Simulation summary

| Compound | System | Method | Remark | Maximum coverage before sites run out or added molecules gain over 0.6 eV less than the first [molecules per nm²] |
|---|---|---|---|---|
| amorphous SiO2 with a methylated surface, used as a model of SiOCH, having 2.8 Si-CH3 and 1.4 OH per square nanometer | inhibitor layer of 1,2,4-triazole (bound by triazole + OH* → C2H2N3* + H2O), slab cell with a surface area of 1.45 nm² | HSE06-D3(BJ)//r²SCAN+rVV10 | r2SCAN+rVV10 missed its lab check on layers' densities and losses; another form might fill its gaps; one patch of a glass that a learned potential made; the slab may have a lower form; this layer may not form | 0.7 |